DFT-r2SCAN predicts that a (103)-oriented surface of tetragonal InCuBa2S4 in I-4, no. 82 (remark: perhaps lowered by a distortion) has a specific surface energy of 0.43 J/m².
DFT-r2SCAN predicts that monoclinic Ir4In2Sc2Sr7Ba5O24 in P2, no. 3 has a cell volume per atom of 14.6 Å3/atom.
DFT-HSE06 gives trigonal Ga2ScLu3Sr9O18 in P-3, no. 147 a computed E_g^SOC of 5.21 eV.
DFT-HSE06 predicts that monoclinic BeCu2SiSe2S2 in C2, no. 5 has a cell volume per atom of 18.3 Å3/atom.
DFT-r2SCAN predicts that monoclinic Rb2HfO4 in C2/c, no. 15 has a formation enthalpy of -2.34 eV/atom.
DFT-r2SCAN gives filled skutterudite Pt4EuGe12 (remark: the magnetic order is undecided) a max. atomic moment of 6.79 μ_B, a μ_0M of 0.00 T, a magnitude of the spin polarization at the Fermi level of 0.00 % and a ferromagnetic stabilization energy relative to the lowest competing magnetic order of -3 meV per magnetic atom.
HSE06+D3 predicts that triclinic C12As4N12F31I in P1, no. 1 has a computed bandgap of 4.22 eV.
vdW-DF-cx gives Nd2NI3 in C2/m (remark: 4f moments left out) a net magnetization of 0.00 μ_B/atom.